Computed values

Task: estimate the rev-vdW-DF2//r²SCAN+rVV10 result for the etch step (*O)2SiF2 + HF(g) + MeOH(g) → (*O)SiF3 + *OH + CH3OH(g) (HF breaking the Si-O back bond, with MeOH as the proton's relay) on α-quartz SiO2(0001) slab at a geminal hydroxyl coverage of 9.7 OH/nm² (1.44 nm² surface cell) (remark: not checked against measurements; a better way to the gas may need less).
Answer: desorption energy of the gas-phase product 0.47 eV

Q: What does HSE06-D3(BJ)//r²SCAN+rVV10 with a CCSD(T) cluster correction give for the etch step (*N)2(*NH)Si(OH) + H2O(g) + H2O(g) → (*N)(*NH)Si(OH)2 + *NH + H2O(g) (H2O breaking the Si-N back bond (to *N), with a second H2O as the proton's relay) on NH2/NH-terminated β-Si3N4(0001) (6.0 NH2/nm², 6.0 NH/nm²) (1.50 nm² surface cell) (remark: not checked against measurements; a better way to the gas may need less)?
A: The desorption energy of the gas-phase product is 0.31 eV.

Task: estimate the HSE06-D3(BJ)//r²SCAN+rVV10 with a CCSD(T) cluster correction result for the etch step (*Si)2(*SiH)Si• + Br2(g) → (*Si)2(*SiH)SiBr + Br(g) (the dangling bond taking Br from Br2) on Si(100)-(2×1), with one H on each dimer atom (1.18 nm² cell) (remark: not checked against measurements; its electronic state is in doubt).
Answer: desorption energy of the gas-phase product 0.32 eV